{"compound": "tetragonal YAg3P", "space_group": "#99", "method": "PET-OMat-S (machine-learned potential)", "min. optical phonon freq. at Γ (imag. as negative) [cm-1]": 91.95}
{"compound": "scheelite-type BaMoO4", "space_group": "I41/a", "method": "HSE06+BSE", "binding energy E_b of the lowest-energy direct exciton [eV]": 2.031, "lowest dipole-allowed exciton energy [eV]": 3.871, "BSE refractive index at 589 nm": 1.950}
{"compound": "AlP2", "space_group": "P6/mmm", "method": "SOGGA", "remark": "doubtful: it relaxed to a cell whose proportions differ from the given one's by over 8%", "DOS within ~0.2 eV of E_F [states/eV per atom]": 0.417, "average electron speed at the Fermi level [10⁵ m/s]": 12.46}
{"compound": "tetragonal CsNaS", "space_group": "#131", "method": "PET-OMAD-S (machine-learned potential)", "remark": "without LO-TO splitting", "maximum zone-center phonon frequency (no LO-TO splitting) [cm-1]": 209}
{"compound": "Cd3HgSe4", "space_group": "P3m1", "system": "on the lattice of Cd3HgS4", "method": "HSE06", "computed smallest direct gap [eV]": 1.235}
{"compound": "rhombohedral MgLuCu3Ag", "space_group": "#160", "system": "with the lattice vectors of MgScCu3Ag", "method": "r²SCAN", "remark": "without LO-TO splitting", "maximum zone-center phonon frequency (no LO-TO splitting) [cm-1]": 290}
{"compound": "cubic ScNbAl4", "space_group": "#216", "method": "HSE06", "B_0 [GPa]": 122}
{"compound": "CsKLi2ZrS4", "space_group": "P2", "method": "r²SCAN", "harmonic mean of the directional hole effective masses [m0]": 1.353}
{"compound": "monoclinic SrV2O6", "space_group": "#12", "method": "AM05", "enthalpy of formation [eV atom⁻¹]": -2.74}
{"compound": "monoclinic Mg2Nb2O7", "space_group": "#12", "method": "CAM-B3LYP", "computed smallest direct gap [eV]": 8.354}
{"compound": "tetragonal CaYPd2", "space_group": "#123", "method": "r²SCAN", "mass density [g/cm3]": 6.540, "mean nearest-neighbor separation [angstrom]": 3.003, "unit-cell parameter a [angstrom]": 3.512, "c-axis lattice parameter [angstrom]": 7.037, "average of the 14 shortest interatomic distances from the Pd site [angstrom]": 3.247}
{"compound": "trigonal CdGe2SeTe2", "space_group": "#156", "method": "r2SCAN+rVV10", "mass density [g/cm3]": 6.364, "mean nearest-neighbor separation [angstrom]": 2.809, "unit-cell parameter a [angstrom]": 4.165, "c-axis lattice parameter [angstrom]": 10.28, "average of the 3 shortest interatomic distances from the Cd site [angstrom]": 2.705}